According to HSE06 hybrid DFT, interstitial H in rutile TiO2 (P42/mnm) (charge 0, spin 1/2, about C1 symmetry, nucleus: Ti with 6 O at 1.91 to 2.00 Å, 3.5 Å from the atom with the most spin) (remark: hardly checked against measurements for such a metal; the orbital term is left out, and may be large) has an axial ⁴⁷Ti hyperfine coupling b (A∥ = a + 2b) of -0.53 MHz.
According to r2SCAN on HSE06 geometries, Ti on the Hf site (TiHf) in monoclinic ordered Hf₀.₅Zr₀.₅O₂ (Pc) (polar orthorhombic phase, Hf and Zr in alternate (001) planes, charge +1, spin 1/2, about C1 symmetry, nucleus: Ti with 7 O at 1.89 to 2.30 Å, part of the defect, 2.14 Å from the atom with the most spin) (remark: transition-metal guests' couplings missed their lab check; a lower, rearranged state exists; the orbital term is left out, and may be large; in a test radical the isotropic part was over 25% off the all-electron value) has an axial ⁴⁷Ti hyperfine coupling b (A∥ = a + 2b) of -0.20 MHz.
According to DD-PBE0 on HSE06 geometries, a Ti interstitial defect (Tiᵢ) in monoclinic hafnium oxide (charge +3, spin 1/2, about C1 symmetry, nucleus: Ti with 6 O at 1.89 to 2.67 Å and 2 Hf at 2.57 to 2.69 Å, part of the defect and with the most spin) (remark: transition-metal guests' couplings missed their lab check; the orbital term is left out, and may be large) has an axial ⁴⁷Ti hyperfine coupling b (A∥ = a + 2b) of 11.2 MHz.
According to DD-PBE0 on HSE06 geometries, a Ti interstitial defect (Tiᵢ) in 4H-silicon carbide (4H polytype, charge +1, spin 3/2, about C3v symmetry, nucleus: Ti with 6 C at 2.12 to 2.34 Å and 6 Si at 2.22 to 2.47 Å, part of the defect and with the most spin) (remark: transition-metal guests' couplings missed their lab check; the orbital term is left out, and may be large) has an axial ⁴⁷Ti hyperfine coupling b (A∥ = a + 2b) of -0.14 MHz.